Mg<sub>2</sub>SiO<sub>4</sub> (#36)
functional: HSE
computed least direct gap: 6.75 eV
computed band gap with spin-orbit coupling: 6.75 eV
expt.: Mg2SiO4 (forsterite, Pnma): band gap 8.8 eV, band gap 7.8 eV

K<sub>2</sub>RaSnTe<sub>4</sub> (#121)
functional: HSE
computed least direct gap: 1.57 eV
computed band gap with spin-orbit coupling: 1.43 eV
computed least direct gap with spin-orbit coupling: 1.53 eV

RuMo2Te4 (P1)
functional: r2SCAN+rVV10
computed least direct gap: 0.44 eV
computed band gap with spin-orbit coupling: 0.12 eV

Ho4TiO4Se4 (C2/m)
functional: r²SCAN
remark: 4f levels left out
computed least direct gap: 0.67 eV

TlV3O8 (P21/m)
functional: HSE
computed least direct gap: 2.86 eV
computed band gap with spin-orbit coupling: 2.86 eV
computed least direct gap with spin-orbit coupling: 2.86 eV

Rb<sub>2</sub>F<sub>13</sub> (#2)
functional: r²SCAN
computed least direct gap: 2.27 eV

Rb<sub>3</sub>Ce<sub>2</sub>TbS<sub>6</sub> (#12)
functional: HSE
remark: 4f levels left out
computed least direct gap: 2.96 eV

AgHg<sub>4</sub>F<sub>10</sub> (#12)
functional: HSE
computed least direct gap: 2.55 eV
computed band gap with spin-orbit coupling: 2.53 eV